Computed values

* hexagonal ZrB2 [P6/mmm], substitutional Sn on the B site, chemical potentials bounded by the elemental phases or spontaneous vacancy formation, competing compounds not considered: optB86b-vdW on r2SCAN geometries (remark: not checked against measurements; may not be converged with the cell's size) solution energy (Zr-rich, Sn from bulk Sn) 5.26 eV, solution energy (B-rich, Sn from bulk Sn) 6.83 eV
* cubic NiSi2 [Fm-3m], W interstitial: RPBE on r2SCAN geometries (remark: not checked against measurements) solution energy (against bulk W) 0.79 eV
* cubic NbC [Fm-3m], substitutional Rh on the Nb site: optB86b-vdW on r2SCAN geometries (remark: not checked against measurements) solution energy (against bulk Rh and bulk Nb) 3.63 eV
* Ir interstitial in a-WO3, charge q = +2, EF − E_VBM = Eg/2, mean of the per-cell minimum-energy sites: r²SCAN (remark: not checked against measurements; a learned potential made the glass; the glass settled further in some cells; charge or spin leaves the guest in some cells) solution energy (against bulk Ir) -0.29 eV, solution energy (against a free Ir atom) -7.39 eV
* an extra Ir atom in amorphous CaMgSi2O6, charge -1, Fermi level at mid-gap, mean over cells' lowest sites: DD-PBE0 on r2SCAN geometries (remark: not checked against measurements; a learned potential made the glass) solution energy (against a free Ir atom) -1.58 eV
* hexagonal Ti2AlN [P63/mmc], substitutional Pt on the Al site: r²SCAN (remark: not checked against measurements) solution energy (against bulk Pt and bulk Al) -0.73 eV
* an extra Mg atom in amorphous SrTiO3, charge +2, Fermi level at mid-gap, mean over cells' lowest sites: HSE06 on r2SCAN geometries (remark: not checked against measurements; a learned potential made the glass) solution energy (against a free Mg atom) -4.99 eV
* amorphous-phase InGaZnO4, one N2 molecule, most stable site in a single supercell, center 1.25 Å from the nearest unperturbed host atom, shortest guest–host distance d(N–In) = 2.45 Å: r2SCAN+rVV10 (remark: not checked against measurements; a learned potential made the glass; bonds of the glass change) solution energy (from the free gas, negative if bound) 1.10 eV, zero-point correction to the solution energy 0.07 eV
* tetragonal IrO2 [P42/mnm], substitutional In on the Ir site, chemical potentials bounded by the elemental phases or spontaneous vacancy formation, competing compounds not considered: optB86b-vdW on r2SCAN geometries (remark: not checked against measurements) solution energy (Ir-rich, In from bulk In) -1.30 eV, solution energy (O-rich, In from bulk In) -4.14 eV
* cubic Mo3Si [Pm-3n], substitutional Co on the Mo site: r²SCAN (remark: not checked against measurements) solution energy (against bulk Co and bulk Mo) 1.29 eV
* amorphous-phase In2O3, one H2O molecule, most stable site in a single supercell, center 2.22 Å from the nearest unperturbed host atom, shortest guest–host distance d(H–O) = 1.37 Å: r2SCAN on r2SCAN+rVV10 geometries (remark: not checked against measurements; a learned potential made the glass; for the intact gas, which may also react with the glass) solution energy (from the free gas, negative if bound) -0.87 eV
* an extra Mg atom in amorphous La2Si2O7, charge +2, Fermi level at mid-gap, mean over cells' lowest sites: PBEsol on r2SCAN geometries (remark: not checked against measurements; a learned potential made the glass; the glass settled further in some cells) solution energy (against bulk Mg) -3.42 eV, solution energy (against a free Mg atom) -5.14 eV